Calculated properties

PBEsol run on Ni2MnGa (I4/mmm, no. 139), (100) slab, 3.7 Å film finished: calculated bandgap energy = 0.00 eV [measured: bulk Ni2MnGa (phase not stated): band gap = 0 eV (metallic, no gap)]
HSE06 run on CaHfBr6 (Pmma) finished: calculated bandgap energy = 2.10 eV